We ran HLE17 on a Cd$_3$Se$_2$Te(010) slab (space group Imm2, No. 44) (13.2 Å thick) and found that its electron affinity is 5.10 eV.